When the Cl-Hf pair (Cl_{O}–Hf_{Al}) in corundum (Al2O3) is calculated with r2SCAN (remark: the host may rearrange around Cl_O–Hf_Al(-2); Cl_O–Hf_Al(-1) is lower with its parts further apart), the metastable transition level above valence band (-1/-2) is 6.31 eV.
We ran HSE06 on Hf on Al's site next to Hf on Al's site in rhombohedral LaAlO3 (R-3c) and found that its metastable transition level above valence band (+2/+1) is 5.21 eV and its metastable transition level below conduction band (+2/+1) is 0.25 eV.